Computed values

amorphous InGaZnO4 of low density (5.53 g/cm³), Zn atom (with a share of the trapped electrons; neighbours O at 1.98, 2.20 and 2.23 Å; nearest metal Ga at 2.42 Å; 1.77 Å from the defect) at an O vacancy (charge 0; the missing O was bonded to 1 Ga and 2 Zn; nearest metals Ga at 1.4 Å, Zn at 1.8 Å, Ga at 2.9 Å, Zn at 3.1 Å and Ga at 3.8 Å) | HSE06 ΔSCF on r2SCAN geometries (remark: not checked against measurements; a learned potential made the glass) | ΔEB(Zn 2p) with respect to the pristine-film Zn average 0.04 eV